Simulation summary

* otherwise H-covered Ge(001)-2×1, reaction GeCl3* + H* → GeCl2* + HCl(g) (elimination from an adsorbed fragment; the group's Cl leaves with the other site's H) at neighbouring atoms of two dimers in one row (Ge-GeCl3 and Ge-H), 2.56 nm² cell: HSE06-D3(BJ)//r²SCAN+rVV10 (remark: not checked against measurements) forward activation energy 2.20 eV